Computed values

Calculations on the step along [010] on the Al-ended (100) surface of RuAl (space group Pm-3m) (unreconstructed, one layer high) with LDA on rescaled PBEsol geometries (remark: the same calculation in r2SCAN+rVV10 missed its lab check) yield a step formation energy β per unit length extrapolated to infinite terrace width from 6.0–14.9 Å wide terraces of 315.3 meV/Å.

With LDA on rescaled PBEsol geometries, we obtain for the open step along [11-2] on the (111) surface of Al (space group Fm-3m) (unreconstructed, one layer high) (remark: the same calculation in r2SCAN+rVV10 missed its lab check) a step formation energy β per unit length extrapolated to infinite terrace width from 5.7–14.2 Å wide terraces of 95.1 meV/Å.